When CoPd [P6̄m2, no. 187] is calculated with PBEsol+DMFT, the largest lasting moment of a d shell in the paramagnet is 1.767 μB and the largest instantaneous moment of a d shell is 1.972 μB.
We ran PBEsol+DMFT on a titanium-for-vanadium substitution in VRuCoGa [F4̄3m, no. 216] (substituted fraction x = 1/8) and found that its largest lasting moment of a d shell in the paramagnet is 0.580 μB and its largest instantaneous moment of a d shell is 1.789 μB.
When a (1 0 0)-oriented Fe₅Ir surface [Cmmm, no. 65] (6.1 Å thick film) is calculated with PBEsol+DMFT, the largest lasting moment of a d shell in the paramagnet is 2.440 μB and the largest instantaneous moment of a d shell is 2.718 μB.
We ran PBEsol+DMFT on NiNb₂S₄Se₂ [C2/m, no. 12] and found that its largest lasting moment of a d shell in the paramagnet is 0.074 μB, its largest instantaneous moment of a d shell is 1.656 μB and its mass enhancement of the quasiparticles is 1.090.
We ran PBEsol+DMFT on V₁₀Mo [C2/m, no. 12] and found that its largest lasting moment of a d shell in the paramagnet is 0.336 μB, its largest instantaneous moment of a d shell is 1.922 μB and its mass enhancement of the quasiparticles is 1.326.
When a neutral missing copper atom (site 1 of 2) in Cu₃VSe₂Te₂ [Cmm2, no. 35] (32 atoms per supercell) is calculated with PBEsol+DMFT, the largest lasting moment of a d shell in the paramagnet is 0.035 μB and the largest instantaneous moment of a d shell is 1.827 μB.
We ran PBEsol+DMFT on FePt₅ [P4/mmm, no. 123] and found that its largest lasting moment of a d shell in the paramagnet is 2.597 μB and its largest instantaneous moment of a d shell is 2.819 μB.
When a zinc-for-nickel substitution (site 2 of 2) in α-nickel(II) molybdate (substituted fraction x = 1/4) is calculated with PBEsol+DMFT, the largest lasting moment of a d shell in the paramagnet is 1.832 μB and the largest instantaneous moment of a d shell is 1.887 μB.
When a vanadium-for-cobalt substitution in B2 cobalt monosilicide (substituted fraction x = 1/16) is calculated with PBEsol+DMFT, the largest lasting moment of a d shell in the paramagnet is 0.400 μB and the largest instantaneous moment of a d shell is 1.755 μB.
When a nitrogen-for-oxygen substitution (2-fold site) in NiV₂O₆ (nickel(II) metavanadate) [Amm2, no. 38] (16.7% N substitution) is calculated with PBEsol+DMFT, the largest lasting moment of a d shell in the paramagnet is 1.802 μB and the largest instantaneous moment of a d shell is 1.931 μB.
We ran PBEsol+DMFT on a (1 0 1)-oriented CsCo₂S₂ surface [I4/mmm, no. 139] (10.7 Å thick film) and found that its largest lasting moment of a d shell in the paramagnet is 1.535 μB, its largest instantaneous moment of a d shell is 1.839 μB and its mass enhancement of the quasiparticles is 3.449.
We ran PBEsol+DMFT on a lithium-for-vanadium substitution in hexagonal vanadium diboride (substituted fraction x = 1/8) and found that its largest lasting moment of a d shell in the paramagnet is 0.124 μB and its largest instantaneous moment of a d shell is 1.762 μB.